[rev-vdW-DF2] SiO2(101) (α-cristobalite, 4.9 single silanols/nm²), band of the C-C stretch of CH bonded to two C and Hf (the higher in wavenumber of 2 such; 2 modes per cell) at the reacting site before the step O-Hf(C5H5)(OH)2* + H2O → O-Hf(OH)3* + CpH (earlier: HfCp(NMe2)3 binds at O-H and loses NMe2 as HNMe2, then H2O replaces the grafted group's NMe2 with OH, releasing HNMe2 (twice)), cell area 1.6 nm²: mean length of the stretching bonds = 1.422 Å
[DFT (PBEsol)] hydroxylated (-111) surface of monoclinic HfO2 with 2.3 terminal OH/nm² and 2.3 bridging OH/nm², band of the Hf-O stretch of O bonded to Hf and Si (mixed with the antisymmetric Hf-O stretch of O bonded to three Hf and Si; one mode per cell) at the reacting site after the step O-H* + Si2Cl6 → O-Si(SiCl3)Cl2* + HCl (SiCl3 = trichlorosilyl), cell area 1.3 nm² (remark: the product may have lower forms): mean length of the stretching bonds = 2.065 Å
[r2SCAN+rVV10] (2×2)-O/Ru(0001), 0.25 ML in hcp hollow sites, band of the symmetric Ru-C stretch of CH2 bonded to C and two Ru (mixed with the skeletal bend at CH2 bonded to C and two Ru; one mode per cell) at the reacting site after the step ZnEt2 → ZnEt* + Et*, cell area 1.0 nm² (remark: the product may have lower forms): mean length of the stretching bonds = 2.198 Å, Cartesian force constant between the bond's two atoms (along the bond) = 4.2 eV/Å², share of the named motion in the band = 42 %
[DFT (PBEsol)] a-InGaZnO4 terminated by OH at an areal density of 6.9 nm⁻², band of the antisymmetric C-H stretch of CH3 bonded to Ga (2 modes per cell) at the reacting site after the step O-GaMe2* + H2O → O-GaMe(OH)* + CH4 (earlier: GaMe3 binds at O-H and loses Me as CH4), cell area 1.2 nm² (remark: one small patch, and a learned potential made the glass; the product may have lower forms): mean length of the stretching bonds = 1.101 Å